DFT results

According to r²SCAN+rVV10, WS₂(0001) (P6₃/mmc) on an Ar(111) (Fm3̄m) substrate has a work of separation of 0.155 J/m², a minimum interfacial distance of 3.66 Å and an interface dipole Δ of 0.0813 eV.
According to r²SCAN+rVV10, a Re(0001) coating on B-type pentoxide-structured Nb₂O₅(110) (remark: this method failed a lab check: a work of adhesion's change between two substrates) has a work of separation of 1.59 J/m², a work of adhesion (limited to the metal's work of cohesion) of 1.59 J/m² and a Young–Dupré contact angle of 120 degrees.
According to r²SCAN+rVV10 with HSE06 band edges, I-43d Sc4C3(110) on Pm-3m BaSnO3(110) has a valence band discontinuity ΔE_v (positive if higher in Sc₄C₃) of 3.54 eV and a conduction band discontinuity ΔE_c (positive if higher in Sc₄C₃) of 1.92 eV.
According to HSE06 + spin-orbit coupling, a Si₀.₁₂₅Ge₀.₈₄₃₇₅Sn₀.₀₃₁₂₅/Ge heterostructure, (001) orientation, at the in-plane lattice constant of Ge has a conduction band discontinuity ΔE_c (positive if higher in Ge) of -0.0170 eV, a valence band discontinuity ΔE_v (positive if higher in Si₀.₁₂₅Ge₀.₈₄₃₇₅Sn₀.₀₃₁₂₅) of -0.0506 eV, a computed energy gap of Si₀.₁₂₅Ge₀.₈₄₃₇₅Sn₀.₀₃₁₂₅ of 0.783 eV and a computed energy gap of Ge of 0.716 eV.